First-principles data

[LAK + Boltzmann transport with a constant relaxation time] Pt2Te3 [R-3m], r2SCAN structure (remark: the same calculation in r2SCAN missed its lab check on Hall coefficients for a constant mean free path; without dispersion, so weakly bound layers or chains may lie too far apart; so anisotropic that a polycrystal's value can lie far from the mean): ordinary weak-field Hall coefficient at 295 K (negative if electron-like) (field along a) = 9.46 ×10⁻¹⁰ m³/C, ordinary weak-field Hall coefficient at 295 K (negative if electron-like) (field along c) = 9.02 ×10⁻¹⁰ m³/C, ordinary weak-field Hall coefficient at 295 K (negative if electron-like) (averaged over directions) = 9.31 ×10⁻¹⁰ m³/C
[r²SCAN + SOC + Boltzmann transport with a constant relaxation time] tetragonal Zr9Ni11 [No. 87], r2SCAN structure (remark: the same calculation in r2SCAN missed its lab check on Hall coefficients for a constant mean free path): ordinary weak-field Hall coefficient at 295 K (negative if electron-like) (field along a) = 2.53 ×10⁻¹⁰ m³/C, ordinary weak-field Hall coefficient at 295 K (negative if electron-like) (field along c) = 8.11 ×10⁻¹⁰ m³/C, ordinary weak-field Hall coefficient at 295 K (negative if electron-like) (averaged over directions) = 4.39 ×10⁻¹⁰ m³/C
[LAK + Boltzmann transport with a constant relaxation time] tetragonal TlSr2CaCu2O7 [No. 123], r2SCAN structure (remark: the same calculation in r2SCAN missed its lab check on Hall coefficients for a constant mean free path; a component's sign depends on the scattering that is assumed; so anisotropic that a polycrystal's value can lie far from the mean; numerically unsure, as it hardly conducts in one direction): ordinary weak-field Hall coefficient at 295 K (negative if electron-like) (field along a) = -22.0 ×10⁻¹⁰ m³/C, ordinary weak-field Hall coefficient at 295 K (negative if electron-like) (field along c) = 2.78 ×10⁻¹⁰ m³/C, ordinary weak-field Hall coefficient at 295 K (negative if electron-like) (averaged over directions) = -13.8 ×10⁻¹⁰ m³/C
[r²SCAN + Boltzmann transport with a constant relaxation time] YNiAl [P-62m], r2SCAN structure (remark: this method missed its lab check on Hall coefficients for a constant mean free path; a component's sign depends on the scattering that is assumed; so anisotropic that a polycrystal's value can lie far from the mean): ordinary weak-field Hall coefficient at 295 K (negative if electron-like) (field along a) = 2.15 ×10⁻¹⁰ m³/C, ordinary weak-field Hall coefficient at 295 K (negative if electron-like) (field along c) = 0.479 ×10⁻¹⁰ m³/C, ordinary weak-field Hall coefficient at 295 K (negative if electron-like) (averaged over directions) = 1.59 ×10⁻¹⁰ m³/C
[HSE06 + Boltzmann transport with a constant relaxation time] LuNiPb [P-62m], r2SCAN structure (remark: the same calculation in r2SCAN missed its lab check on Hall coefficients for a constant mean free path; so anisotropic that a polycrystal's value can lie far from the mean): ordinary weak-field Hall coefficient at 295 K (negative if electron-like) (field along a) = 1.38 ×10⁻¹⁰ m³/C, ordinary weak-field Hall coefficient at 295 K (negative if electron-like) (field along c) = 43.2 ×10⁻¹⁰ m³/C, ordinary weak-field Hall coefficient at 295 K (negative if electron-like) (averaged over directions) = 15.3 ×10⁻¹⁰ m³/C
[HSE06 + Boltzmann transport with a constant mean free path] trigonal LiYCu2P2 [No. 164], r2SCAN structure (remark: the same calculation in r2SCAN missed its lab check; its Fermi surface is small, so slight doping could change this greatly): ordinary weak-field Hall coefficient at 295 K (negative if electron-like) (field along a) = -86.3 ×10⁻¹⁰ m³/C, ordinary weak-field Hall coefficient at 295 K (negative if electron-like) (field along c) = 52.0 ×10⁻¹⁰ m³/C, ordinary weak-field Hall coefficient at 295 K (negative if electron-like) (averaged over directions) = -40.2 ×10⁻¹⁰ m³/C
[r²SCAN + Boltzmann transport with a constant relaxation time] cubic Li2RhIn [No. 216], r2SCAN structure (remark: this method missed its lab check on Hall coefficients for a constant mean free path; the mean Hall coefficient's sign depends on the scattering that is assumed): ordinary weak-field Hall coefficient at 295 K (negative if electron-like) = 0.429 ×10⁻¹⁰ m³/C
[HSE06 + Boltzmann transport with a constant relaxation time] orthorhombic YNiAl3 [No. 62], r2SCAN structure, axes b < a < c (remark: the same calculation in r2SCAN missed its lab check on Hall coefficients for a constant mean free path; a component's sign depends on the scattering that is assumed; so anisotropic that a polycrystal's value can lie far from the mean): ordinary weak-field Hall coefficient at 295 K (negative if electron-like) (field along a) = 4.21 ×10⁻¹⁰ m³/C, ordinary weak-field Hall coefficient at 295 K (negative if electron-like) (field along b) = 4.76 ×10⁻¹⁰ m³/C, ordinary weak-field Hall coefficient at 295 K (negative if electron-like) (field along c) = 1.11 ×10⁻¹⁰ m³/C, ordinary weak-field Hall coefficient at 295 K (negative if electron-like) (averaged over directions) = 3.36 ×10⁻¹⁰ m³/C